First-principles data

At the r²SCAN level, SrCaO2 (space group P4/mmm) shows a calculated density of 4.26 g/cm³, an energy relative to competing phases of 55 meV per atom and a crystal binding energy relative to isolated atoms of 5.43 eV atom⁻¹. According to r²SCAN, NiAs-type IrSb has a calculated density of 13.34 g/cm³, an energy relative to competing phases of 95 meV per atom, a crystal binding energy relative to isolated atoms of 5.07 eV atom⁻¹ and an electronic DOS g(EF) of 0.45 per eV per atom. At the r2SCAN+rVV10 level, monoclinic CsHgF₄ (space group #15) shows a calculated density of 5.93 g/cm³, an energy relative to competing phases of 5 meV per atom and a crystal binding energy relative to isolated atoms of 2.78 eV atom⁻¹. According to r²SCAN, Co4RuBe20Al4Si (space group R3m) has a calculated density of 4.08 g/cm³, an energy relative to competing phases of 13 meV per atom and a crystal binding energy relative to isolated atoms of 4.33 eV atom⁻¹. According to r²SCAN, K3HTe (space group Pm-3m) has a calculated density of 2.68 g/cm³, an energy relative to competing phases of -20 meV per atom and a crystal binding energy relative to isolated atoms of 2.30 eV atom⁻¹. At the r2SCAN+rVV10 level, rhombohedral MgGaTeIBr (space group #160) shows a calculated density of 4.66 g/cm³, an energy relative to competing phases of 17 meV per atom and a crystal binding energy relative to isolated atoms of 3.09 eV atom⁻¹. At the r2SCAN+rVV10 level, CuSiB6 (space group Cmce) shows a calculated density of 3.66 g/cm³, an energy relative to competing phases of 56 meV per atom and a crystal binding energy relative to isolated atoms of 5.82 eV atom⁻¹. According to r²SCAN, PbPt6O8 (space group Pm-3) has a calculated density of 13.20 g/cm³, an energy relative to competing phases of 67 meV per atom, a crystal binding energy relative to isolated atoms of 4.58 eV atom⁻¹ and an electronic DOS g(EF) of 0.37 per eV per atom. According to r²SCAN, CaDy2Ta2WN6 (space group Pnma) has a calculated density of 11.16 g/cm³, an energy relative to competing phases of 76 meV per atom and an electronic DOS g(EF) of 0.17 per eV per atom. At the r2SCAN+rVV10 level, LiGaGe2Si5As2 (space group P1) shows a calculated density of 3.66 g/cm³, an energy relative to competing phases of 27 meV per atom and a crystal binding energy relative to isolated atoms of 4.08 eV atom⁻¹. According to r²SCAN, hexagonal Sr₂AuGe₃ (space group #191) has a calculated density of 6.52 g/cm³, an energy relative to competing phases of 9 meV per atom, a crystal binding energy relative to isolated atoms of 3.82 eV atom⁻¹ and an electronic DOS g(EF) of 0.23 per eV per atom. At the r2SCAN+rVV10 level, BiSiTe3 (space group R-3) shows a calculated density of 6.12 g/cm³, an energy relative to competing phases of -39 meV per atom and a crystal binding energy relative to isolated atoms of 3.20 eV atom⁻¹. At the r2SCAN+U level, tetragonal Ac₂CuO₄ (space group #139) shows a calculated density of 9.44 g/cm³ and an energy relative to competing phases of -22 meV per atom. According to r2SCAN+U, CoCr(BO3)2 (space group P2/c) has a calculated density of 4.56 g/cm³ and an energy relative to competing phases of 35 meV per atom. According to r2SCAN+U, Cu2CoO2(BO3) (space group P21/c) has a calculated density of 5.54 g/cm³ and an energy relative to competing phases of 38 meV per atom. At the r2SCAN+rVV10 level, orthorhombic Mg₂Cu (space group #70) shows a calculated density of 3.53 g/cm³, an energy relative to competing phases of -25 meV per atom, a crystal binding energy relative to isolated atoms of 2.67 eV atom⁻¹ and an electronic DOS g(EF) of 0.28 per eV per atom.